Simulation summary

Within DFT-r2SCAN, TiNb<sub>3</sub>PS<sub>5</sub> (P2<sub>1</sub>) is found to have a calculated energy band gap of 0.0 eV.

Within r²SCAN+rVV10, Cd8Te7Se (F-43m) is found to have a bulk modulus of 44 GPa.

TiMnAs (P-62m) was studied in DFT-r2SCAN, where its bulk modulus equals 120 GPa.

Within r²SCAN+rVV10, BiPtO4 (P-1) is found to have a crystal density of 10.05 g/cm³, an energy relative to competing phases of 83 meV/atom, an E<sub>coh</sub> of 4.26 eV atom⁻¹ and an electronic density of states at the Fermi level N(E<sub>F</sub>) of 0.17 per eV per atom.